At the RPBE at r²SCAN's lattice level, a defect pair of an Al substitutional on Y and a Zr substitutional on Y (Al_Y–Zr_Y) in cubic Y2O3 (charge +1, C1 symmetry, local vibrational mode: the 2nd highest of 2 found about its light atoms, mostly of atoms other than the defect's Al) (remark: its lab check passed, but had no case like this; the structure may be metastable in r2SCAN) shows a harmonic frequency ω of 638 cm-1. At the r2SCAN level, a vacancy of W next to interstitial H in 2H-WSe2 (P63/mmc) (2H polytype, at the measured lattice, charge -2, Cs but nearly C2v symmetry, local vibrational mode: the 3rd highest of 3, a bend or wag of H across its bonds to W and W) shows a harmonic frequency ω of 824 cm-1 and a harmonic vibrational frequency of the deuterated defect (H → D) of 585 cm-1. According to PBEsol, the band of the rock of CH3 bonded to Si (the highest in wavenumber of 3 such; 3 modes per cell) at the reacting site before the step O-SiMe3* + SiH(NMe2)3 → O-SiH(NMe2)2* + SiMe3(NMe2) (earlier: SiMe3(NMe2) binds at O-H and loses NMe2 as HNMe2) on α-cristobalite SiO2(101) slab bearing 4.9 single silanols (≡Si-OH) per square nanometer of surface (1.6 nm² cell) (remark: such values missed their lab check in r2SCAN+rVV10) has an intensity-weighted mean harmonic frequency of 831 cm-1. According to rev-vdW-DF2, the band of the Ru-F stretch of F bonded to Ru and W (mixed with the skeletal bend at W bonded to five F and three Ru; one mode per cell) at the reacting site after the step WF6 → WF5* + F* on bare Ru(0001) (1.0 nm² cell) (remark: such values missed their lab check in r2SCAN+rVV10; the product may have lower forms) has a harmonic frequency ω of 306 cm-1. At the RPBE at r²SCAN's lattice level, Na on Zn's site next to S on O's site in wurtzite ZnO (P63mc) (charge +3, C1 but nearly Cs symmetry, local vibrational mode: the highest of 6 found about its light atoms) (remark: its lab check passed, but had no case like this; further local modes may be missing) shows a harmonic frequency ω of 752 cm-1. At the PBEsol at r²SCAN's lattice level, a defect pair of a N substitutional on C and a P substitutional on Si (N_C–P_Si) in 4H-SiC (4H polytype, charge 0, Cs symmetry, local vibrational mode: the 3rd highest of 3, mostly of atoms other than the defect's P and N, in a phonon gap) (remark: its lab check passed, but had no case like this) shows a harmonic frequency ω of 671 cm-1. According to PBEsol, the band of the O-H stretch of weakly hydrogen-bonded OH bonded to Si (2 modes per cell) at the reacting site after the step O-H* + SiMe3(NMe2) → O-SiMe3* + HNMe2 on Si0.5Ge0.5(100) with OH at each dimer's Si site and H at its Ge site, arranged on alternate sides of the dimer row (1.2 nm² cell) (remark: one random arrangement of the alloy; the product may have lower forms) has an intensity-weighted mean harmonic frequency of 3604 cm-1. According to r²SCAN+rVV10, the band of the Al-C stretch of CH3 bonded to Al (one mode per cell) at the reacting site before the step AlMe2* → AlMe* + Me* (earlier: AlMe3 monomer dissociates at its bond to Me) on bare amorphous-InGaZnO4 surface (1.2 nm² cell) (remark: such values missed their lab check in r2SCAN+rVV10; one small patch, and a learned potential made the glass) has a harmonic frequency ω of 558 cm-1. According to rev-vdW-DF2, the band of the bend of SiH bonded to three Si (2 modes per cell) at the reacting site before the step Br* + H* → HBr(g) (at the two atoms of one dimer (Si-Br and Si-H)) on otherwise adsorbate-free Si(001)(2×1) (2.4 nm² cell) has an intensity-weighted mean harmonic frequency of 593 cm-1. According to PBEsol, a defect pair of a N substitutional and a Sn substitutional (N_Ge–Sn_Ge) in diamond-cubic Ge (at the measured lattice, charge 0, C3v symmetry, local vibrational mode: the highest of 2) has a harmonic vibrational frequency (64-site supercell, single k-point) of 410 cm-1. At the PBEsol level, the band of the umbrella of CH3 bonded to N (2 modes per cell) at the reacting site after the step SiMe3(NMe2) → SiMe3* + NMe2* on bare (111)-oriented Al (1.1 nm² cell) (remark: such values missed their lab check in r2SCAN+rVV10; the product may have lower forms) shows an intensity-weighted mean harmonic frequency of 1372 cm-1. According to PBEsol, the band of the skeletal bend at CH bonded to two C and Ru (mixed with the bend of CH bonded to two C and Ir; skeletal bend at Ru bonded to five C and three Ir; the higher in wavenumber of 2 such; 2 modes per cell) at the reacting site after the step RuCp2 → Ru(C5H5)* + C5H5* on bare Ir(111) (1.0 nm² cell) (remark: such values missed their lab check in r2SCAN+rVV10; the product may have lower forms) has an intensity-weighted mean harmonic frequency of 795 cm-1.